| crystal | space group | system | functional | largest effective nonlinear optical coefficient d_eff under phase matching at 1064 nm [pm/V] | nonlinear optical figure of merit d²/n³ for phase matching at 1064 nm [pm²/V²] | powder SHG coefficient at 1064 nm [pm/V] | largest second-harmonic d coefficient for all-parallel polarisations at a fundamental wavelength of 1064 nm [pm/V] |
|---|---|---|---|---|---|---|---|
| tetragonal CaZn(SCN)4 | I-4 | wavelength: 1064 | at 1064 nm, r2SCAN carried to HSE06's gap by Miller's rule | 0.58 | 0.08 | 1.28 | 1.75 |
| triclinic SrTeO3 | P1 | wavelength: 1064 | at 1064 nm, r2SCAN carried to HSE06's gap by Miller's rule | 1.13 | 0.21 | 2.34 | 3.75 |
| rhombohedral calcium magnesium titanium oxide (CaMgTi2O6) | R3 | wavelength: 1064 | at 1064 nm, r2SCAN carried to HSE06's gap by Miller's rule | 4.47 | 2.09 | 8.67 | 16.00 |
| monoclinic Y2(CO3)2(SO4) | C2 | wavelength: 1064 | at 1064 nm, r2SCAN carried to HSE06's gap by Miller's rule | 2.94 | 2.13 | 2.15 | 3.27 |
| trigonal rubidium zinc vanadium oxide (RbZnVO4) | P31c | wavelength: 1064 | at 1064 nm, r2SCAN carried to HSE06's gap by Miller's rule | 0.00 | 0.00 | 2.76 | 4.24 |